## bare NiO(100), etch step SF6(g) → 2 F (each on 1 Ni) + SF4 (on 1 Ni), where the SF4 is held only through its F, with no bond from its S to the surface (SF6 breaking its S-F bond), 1.38 nm² cell
r2SCAN+rVV10 results
remark: a structure isn't fully relaxed; no Hubbard U
Bader charge of the reacting Ni atom in the activated complex: 1.31 e
Bader charge of the reacting O atom in the activated complex: -1.19 e
Bader charge of the reacting S atom in the activated complex: 3.25 e
Bader charge of the reacting F atom in the activated complex: -0.59 e